At the HSE06 on r2SCAN+rVV10 geometries level, 2D ZrOI₂ (monolayer, NbOI₂ prototype) (structure relaxed starting from a polar configuration) (remark: not checked against measurements; it has no polar well) shows a VBM at Γ relative to the vacuum level above of -6.332 eV and a conduction band minimum at Γ relative to the top vacuum level of -4.425 eV.
At the LDA level, an α-In2Se3-type monolayer of Ga2S2Se (S-Ga-S-Ga-Se from the bottom) (the polar form is the one with its fourfold metal below, in the reversed form with its fourfold metal above, on the polar form's lattice) (remark: not checked against measurements) shows a valence band edge referenced to the upper vacuum level of -5.370 eV and a conduction band minimum relative to the top vacuum level of -3.558 eV.